Calculated properties

transition-state theory with Eckart tunneling on r2SCAN-D4//ωB97X-D3(BJ) gives the protonolysis of SiCl(CH₃)₂(N(CH₃)₂) by HCl in the gas phase, yielding SiCl₂(CH₃)(N(CH₃)₂) and CH₄ (remark: the same calculation in ωB97M-V missed its lab check on rates) a log10 of the high-pressure-limit rate constant (cm³ molecule⁻¹ s⁻¹) at 100 °C of -33.3, a log10 of the high-pressure-limit rate constant (cm³ molecule⁻¹ s⁻¹) at 200 °C of -29.1, a log10 of the high-pressure-limit rate constant (cm³ molecule⁻¹ s⁻¹) at 300 °C of -26.3 and a log10 of the high-pressure-limit rate constant (cm³ molecule⁻¹ s⁻¹) at 400 °C of -24.4. transition-state theory with Eckart tunneling on ωB97M-V//ωB97X-D3(BJ) gives the gas-phase reaction Hf(CH3O)(MeCp)2(CH3) + SiH3OSiOSiH3 → Hf(Si(CH3)(OSiH3)2)(CH3O)(MeCp)2 (second reactant: a molecular model of a twofold Si, which is a silylene; surface modeled: silica) (remark: not checked against measurements; overstated, as the saddle lies below the reactants) a log10 of the high-pressure-limit rate constant (cm³ molecule⁻¹ s⁻¹) at 100 °C of -16.1, a log10 of the high-pressure-limit rate constant (cm³ molecule⁻¹ s⁻¹) at 200 °C of -16.3, a log10 of the high-pressure-limit rate constant (cm³ molecule⁻¹ s⁻¹) at 300 °C of -16.4 and a log10 of the high-pressure-limit rate constant (cm³ molecule⁻¹ s⁻¹) at 400 °C of -16.4. transition-state theory with Eckart tunneling on r2SCAN-D4//ωB97X-D3(BJ) gives the gas-phase formation of SiHI₂OOH and H₂ from SiH₂I₂ and H₂O₂ by protonolysis (remark: the same calculation in ωB97M-V missed its lab check on rates) a log10 of the high-pressure-limit rate constant (cm³ molecule⁻¹ s⁻¹) at 100 °C of -29.6, a log10 of the high-pressure-limit rate constant (cm³ molecule⁻¹ s⁻¹) at 200 °C of -26.5, a log10 of the high-pressure-limit rate constant (cm³ molecule⁻¹ s⁻¹) at 300 °C of -24.3 and a log10 of the high-pressure-limit rate constant (cm³ molecule⁻¹ s⁻¹) at 400 °C of -22.8. transition-state theory with Eckart tunneling on PBE0-D3(BJ)//ωB97X-D3(BJ) (ωB97X-V for some structures) predicts that the gas-phase ligand exchange RuHF4 + BH3 → RuH2F3 + BH2F (remark: not checked against measurements; in ωB97M-V at 300 °C it's limited by collisions, so only an upper bound; a lower saddle may exist; needs a change of spin, so may be far slower; overstated, as the saddle lies below the reactants; a path in another spin may be far faster) has a log₁₀ k∞(100 °C) on the quartet PES (k∞ in cm³ molecule⁻¹ s⁻¹) of -9.2, a log₁₀ k∞(200 °C) on the quartet PES (k∞ in cm³ molecule⁻¹ s⁻¹) of -9.4, a log₁₀ k∞(300 °C) on the quartet PES (k∞ in cm³ molecule⁻¹ s⁻¹) of -9.7 and a log₁₀ k∞(400 °C) on the quartet PES (k∞ in cm³ molecule⁻¹ s⁻¹) of -10.0. transition-state theory with Eckart tunneling on PW6B95-D3(BJ)//ωB97X-D3(BJ) gives the protolysis reaction RhF₆(g) + (CH₃)₃CNH₂(g) → Rh((CH₃)₃CNH)F₅(g) + HF(g) (remark: the same calculation in ωB97M-V missed its lab check on rates; in ωB97M-V at 300 °C it's limited by collisions, so only an upper bound; overstated, as the saddle lies below the reactants) a log10 of the high-pressure-limit rate constant (cm³ molecule⁻¹ s⁻¹) at 100 °C of -9.5, a log10 of the high-pressure-limit rate constant (cm³ molecule⁻¹ s⁻¹) at 200 °C of -9.5, a log10 of the high-pressure-limit rate constant (cm³ molecule⁻¹ s⁻¹) at 300 °C of -9.4 and a log10 of the high-pressure-limit rate constant (cm³ molecule⁻¹ s⁻¹) at 400 °C of -9.4. transition-state theory with Eckart tunneling on ωB97M-V//ωB97X-D3(BJ) gives the gas-phase abstraction Cu(P(CH3)3)(acac) + H → Cu(P(CH2)(CH3)2)(acac) + H2 (acac: acetylacetonate) (remark: not checked against measurements) a log10 of the high-pressure-limit rate constant (cm³ molecule⁻¹ s⁻¹) at 100 °C of -15.3, a log10 of the high-pressure-limit rate constant (cm³ molecule⁻¹ s⁻¹) at 200 °C of -14.4, a log10 of the high-pressure-limit rate constant (cm³ molecule⁻¹ s⁻¹) at 300 °C of -13.7 and a log10 of the high-pressure-limit rate constant (cm³ molecule⁻¹ s⁻¹) at 400 °C of -13.2. transition-state theory with Eckart tunneling on r2SCAN-D4//ωB97X-D3(BJ) predicts that the gas-phase protolysis IrCl(CO)3 + H2O2 → Ir(OOH)(CO)3 + HCl (remark: the same calculation in ωB97M-V missed its lab check on rates) has a log10 of the high-pressure-limit rate constant (cm³ molecule⁻¹ s⁻¹) at 100 °C of -21.2, a log10 of the high-pressure-limit rate constant (cm³ molecule⁻¹ s⁻¹) at 200 °C of -19.8, a log10 of the high-pressure-limit rate constant (cm³ molecule⁻¹ s⁻¹) at 300 °C of -19.0 and a log10 of the high-pressure-limit rate constant (cm³ molecule⁻¹ s⁻¹) at 400 °C of -18.3. transition-state theory with Eckart tunneling on r2SCAN-D4//ωB97X-D3(BJ) gives the gas-phase formation of BBr₂OOH and HBr from BBr₃ and H₂O₂ by protonolysis (remark: the same calculation in ωB97M-V missed its lab check on rates) a log10 of the high-pressure-limit rate constant (cm³ molecule⁻¹ s⁻¹) at 100 °C of -16.7, a log10 of the high-pressure-limit rate constant (cm³ molecule⁻¹ s⁻¹) at 200 °C of -16.2, a log10 of the high-pressure-limit rate constant (cm³ molecule⁻¹ s⁻¹) at 300 °C of -15.8 and a log10 of the high-pressure-limit rate constant (cm³ molecule⁻¹ s⁻¹) at 400 °C of -15.4. transition-state theory with Eckart tunneling on ωB97M-V//ωB97X-D3(BJ) predicts that the gas-phase silylation Ir(cod)Cp + SiH4 → Ir(SiH3)(cod) + CpH (cod: 1,5-cyclooctadiene) (remark: not checked against measurements; in ωB97M-V at 300 °C it's limited by the products' separation, so only an upper bound; a lower saddle may exist) has a log10 of the high-pressure-limit rate constant (cm³ molecule⁻¹ s⁻¹) at 100 °C of -35.8, a log10 of the high-pressure-limit rate constant (cm³ molecule⁻¹ s⁻¹) at 200 °C of -29.6, a log10 of the high-pressure-limit rate constant (cm³ molecule⁻¹ s⁻¹) at 300 °C of -25.7 and a log10 of the high-pressure-limit rate constant (cm³ molecule⁻¹ s⁻¹) at 400 °C of -23.5. transition-state theory with Eckart tunneling on ωB97M-V//ωB97X-D3(BJ) (ωB97X-V for some structures) gives the formation of RuO(SiF₃)F₃ from RuOF₄ and SiF₂ via gas-phase insertion (remark: this method missed its lab check on rates; overstated, as the saddle lies below the reactants; may be far slower at low pressure) a log10 of the high-pressure-limit rate constant (cm³ molecule⁻¹ s⁻¹) at 100 °C of -14.5, a log10 of the high-pressure-limit rate constant (cm³ molecule⁻¹ s⁻¹) at 200 °C of -14.4, a log10 of the high-pressure-limit rate constant (cm³ molecule⁻¹ s⁻¹) at 300 °C of -14.3 and a log10 of the high-pressure-limit rate constant (cm³ molecule⁻¹ s⁻¹) at 400 °C of -14.3. transition-state theory with Eckart tunneling on ωB97M-V//ωB97X-D3(BJ) gives the gas-phase protolysis SiCl3I + HI → SiCl2I2 + HCl (remark: this method missed its lab check on rates) a log10 of the high-pressure-limit rate constant (cm³ molecule⁻¹ s⁻¹) at 100 °C of -38.9, a log10 of the high-pressure-limit rate constant (cm³ molecule⁻¹ s⁻¹) at 200 °C of -33.4, a log10 of the high-pressure-limit rate constant (cm³ molecule⁻¹ s⁻¹) at 300 °C of -29.9 and a log10 of the high-pressure-limit rate constant (cm³ molecule⁻¹ s⁻¹) at 400 °C of -27.3. transition-state theory with Eckart tunneling on r2SCAN-D4//ωB97X-D3(BJ) gives the gas-phase formation of MoF₄I₂ and HF from MoF₅I and HI by protonolysis (remark: the same calculation in ωB97M-V missed its lab check on rates) a log10 of the high-pressure-limit rate constant (cm³ molecule⁻¹ s⁻¹) at 100 °C of -24.2, a log10 of the high-pressure-limit rate constant (cm³ molecule⁻¹ s⁻¹) at 200 °C of -21.9, a log10 of the high-pressure-limit rate constant (cm³ molecule⁻¹ s⁻¹) at 300 °C of -20.4 and a log10 of the high-pressure-limit rate constant (cm³ molecule⁻¹ s⁻¹) at 400 °C of -19.3.